Simulation summary

formula, functional, energy relative to the initial configuration [eV]
"Si: the Si(001) surface with 2 N, 1 O and 1 H added, and 1 Si removed, structure a4f394", PBEsol, -1.42